We ran GGA-PBEsol on a neutral Ir-on-Ag antisite in Ba2IrAgC (P4/mmm) (30-atom cell, from the pure elements) and found that its E_form is 1.38 eV.
We ran GGA-PBEsol on a neutral missing germanium atom (v_Ge) in PdAl₆Ge₂ (palladium aluminum germanide) (P31m, trigonal) (vs. pure elements, 27 atoms/cell) and found that its E_form is 0.72 eV.
When a neutral Te vacancy (site 4 of 5) in Cd2Zn3Te5 (Cm) (30-atom cell, from the pure elements) is calculated with HSE06 hybrid DFT, the E_form is 3.13 eV.
When a neutral interstitial hydrogen atom (Hᵢ) in HfS₃Se₇Sn₄ (P3m1, trigonal) (vs. pure elements, 45 atoms/cell) is calculated with PET-OMat-S+D3(BJ) (machine-learned potential), the E_form is 0.47 eV.
When a neutral Ta vacancy in Ta3In (Pm-3n) (32-atom cell, Ta-rich) is calculated with SOGGA11 (remark: doubtful: it includes the strain energy of another functional's geometry), the E_form is 1.15 eV.
We ran GGA-PBEsol on a neutral missing oxygen atom (v_O) (site 3 of 4) in GeO₈SiSn₂ (C2, monoclinic) (vs. pure elements, 24 atoms/cell) and found that its E_form is 3.40 eV.
We ran SevenNet-l3i5 (machine-learned potential) on a neutral missing zinc atom (v_Zn) in O₈Si₃Zn₂ (C2/m, monoclinic) (vs. pure elements, 26 atoms/cell) and found that its E_form is 4.33 eV.
When a neutral interstitial fluorine atom (Fᵢ) in BiGeTe₃ (P-1, triclinic) (vs. pure elements, 30 atoms/cell) is calculated with SevenNet-0 (machine-learned potential) (remark: doubtful: it includes the strain energy of another functional's geometry), the E_form is -2.08 eV.
We ran r2SCAN meta-GGA on a neutral missing cobalt atom (v_Co) in intermetallic CoAl₃ (P6₃/mmc, hexagonal) (Al-rich limit, 32-atom supercell) and found that its E_form is 1.48 eV.
When a neutral Sn vacancy (11-fold site) in Mg2Pd3Sn2 (R3m) (28-atom cell, from the pure elements) is calculated with mBEEF (remark: doubtful: it includes the strain energy of another functional's geometry), the E_form is 2.31 eV.
When a neutral missing iron atom (v_Fe) in intermetallic CrFe₂Pt₉ (P4/mmm, tetragonal) (vs. pure elements, 48 atoms/cell) is calculated with r2SCAN meta-GGA (remark: not the ground state), the E_form is 1.49 eV.
When a neutral missing tungsten atom (v_W) (12-fold site) in a sheet of STeW (vs. pure elements, 36 atoms/cell) is calculated with vdW-DF-cx (remark: doubtful: it includes the strain energy of another functional's geometry), the E_form is 3.66 eV.
We ran r2SCAN+SOC on a neutral H interstitial in Pb2AsI (R3m) (28-atom cell, from the pure elements) (remark: doubtful: it includes the strain energy of another functional's geometry) and found that its E_form is 0.76 eV.
We ran GGA-PBEsol on a neutral missing selenium atom (v_Se) (next to 1 Cd and 3 Hg) in Cd₅HgS₃Se₃ (P3m1, trigonal) (vs. pure elements, 48 atoms/cell) and found that its E_form is 1.85 eV.
We ran GGA-PBEsol on a neutral missing vanadium atom (Va_V) in intermetallic VMo₂ (Cmcm, orthorhombic) (Mo-rich limit, 36-atom supercell) and found that its E_form is 3.50 eV.
When a neutral missing palladium atom (v_Pd) in intermetallic Nb₃Pd (Pm-3n, cubic) (Nb-rich limit, 32-atom supercell) is calculated with PET-OMAD-S (machine-learned potential), the E_form is 2.81 eV.
We ran r2SCAN meta-GGA on a neutral C interstitial in Ba3Rh2BiO9 (P-3m1) (30-atom cell, from the pure elements) (remark: doubtful) and found that its E_form is -0.66 eV.
When a neutral missing nitrogen atom (v_N) in LiCaN (lithium calcium nitride) (P4₂/mmc, tetragonal) (vs. pure elements, 24 atoms/cell) is calculated with MACE-MPA-0+D3(BJ) (machine-learned potential), the E_form is 2.96 eV.
We ran rev-vdW-DF2 on the neutral phosphorus self-interstitial (Pᵢ) in In₃P₂Sb (P3m1, trigonal) (vs. pure elements, 48 atoms/cell) (remark: doubtful: it includes the strain energy of another functional's geometry) and found that its E_form is 2.26 eV.
When a neutral missing scandium atom (v_Sc) (11-fold site) in Sc₅Pd₂As (scandium palladium arsenide) (Fmmm, orthorhombic) (vs. pure elements, 32 atoms/cell) is calculated with BEEF-vdW (remark: doubtful: it includes the strain energy of another functional's geometry), the E_form is 1.99 eV.
We ran PET-OMat-S (machine-learned potential) on a neutral missing yttrium atom (v_Y) (14-fold site) in intermetallic Y₃ZrRh₄ (P4/mmm, tetragonal) (vs. pure elements, 32 atoms/cell) and found that its E_form is 2.88 eV.
When a neutral missing oxygen atom (v_O) (next to 1 Ta and 1 Ti) in MgTiTa₂O₈ (magnesium titanium tantalum oxide) (C2, monoclinic) (vs. pure elements, 24 atoms/cell) is calculated with SevenNet-l3i5 (machine-learned potential), the E_form is 5.20 eV.
When neutral bismuth on the calcium site (Bi_Ca) (next to 5 Ag, 3 Bi and 6 Ca) in intermetallic Ca₄Ag₃Bi (R-3m, rhombohedral) (vs. pure elements, 32 atoms/cell) is calculated with PET-MAD-S 1.6 (machine-learned potential), the E_form is 1.19 eV.
We ran r2SCAN meta-GGA on a neutral missing phosphorus atom (v_P) (site 3 of 3) in P₄Se₃Y₈ (C2/m, monoclinic) (vs. pure elements, 30 atoms/cell) and found that its E_form is 4.14 eV.
We ran GGA-PBEsol on neutral calcium on the copper site (Ca_Cu) (4-fold site) in Ca₂Cu₃ZnGe₄ (calcium copper zinc germanide) (P-4m2, tetragonal) (vs. pure elements, 30 atoms/cell) and found that its E_form is 0.86 eV.
We ran HSE06 hybrid DFT on neutral hafnium on the titanium site (Hf_Ti) (site 1 of 3) in C₂Hf₂N₅Ti₅ (C2/m, monoclinic) (vs. pure elements, 42 atoms/cell) (remark: doubtful: it includes the strain energy of another functional's geometry) and found that its E_form is 0.01 eV.
When neutral nickel on the manganese site (Ni_Mn) in intermetallic MnNi₂Zn (Fm-3m, cubic) (vs. pure elements, 32 atoms/cell) is calculated with PET-OMat-S (machine-learned potential), the E_form is 0.45 eV.
When a neutral Ti vacancy (next to 3 Mo, 8 Nb and 3 Ti) in Ti5Nb5Mo2 (C2/m) (36-atom cell, from the pure elements) is calculated with GGA-PBEsol, the E_form is 2.32 eV.
When a neutral Te vacancy in Pt2S2SeTe (P2/m) (24-atom cell, from the pure elements) is calculated with r2SCAN-L (remark: doubtful: it includes the strain energy of another functional's geometry), the E_form is 0.90 eV.
When the neutral hydrogen self-interstitial (Hᵢ) in Br₃Cs₄H (Cmmm, orthorhombic) (vs. pure elements, 32 atoms/cell) is calculated with SOGGA (remark: doubtful: it includes the strain energy of another functional's geometry), the E_form is 0.46 eV.
We ran PET-MAD-S 1.6 (machine-learned potential) on a neutral interstitial fluorine atom (Fᵢ) in SnSi₇ (tin silicide) (P2₁/m, monoclinic) (Si-rich limit, 32-atom supercell) and found that its E_form is -2.16 eV.
We ran r2SCAN meta-GGA on a neutral missing zirconium atom (v_Zr) (site 1 of 2) in HfZrC₂ (hafnium zirconium carbide) (P-3m1, trigonal) (vs. pure elements, 36 atoms/cell) and found that its E_form is 9.79 eV.